Computed values

With RPBE//r²SCAN+rVV10, we obtain for the etch step (*O)4Si + HF(g) + H2O(g) → (*O)3SiF + *OH + H2O(g) (HF breaking the Si-O back bond, with H2O as the proton's relay) on bare α-quartz SiO2(0001), closed by siloxane bridges (1.44 nm² cell) (remark: not checked against measurements) a total binding energy of the two coadsorbed reactants relative to the free molecules and surface (negative if bound) of -0.25 eV and a ΔE_rxn (separated reactants → separated products, best site found) of -0.88 eV. Calculations on the etch step (*Si)(*SiH)SiF2 + HF(g) + NH3(g) → (*SiH)SiF3 + *SiH + NH3(g) (HF breaking the Si-Si back bond, with NH3 as the proton's relay; once the site has reacted with 1 HF) on Si(110) with a monolayer of H (one on each outermost Si atom) (1.25 nm² cell) with RPBE//r²SCAN+rVV10 (remark: not checked against measurements) yield a total binding energy of the two coadsorbed reactants relative to the free molecules and surface (negative if bound) of -0.48 eV, a reaction energy ΔE_r (free reactants → free products) of -1.86 eV, an energy change on forming the adsorbed products from the separated reactants of -1.60 eV and a desorption energy of the gas-phase product of -0.25 eV.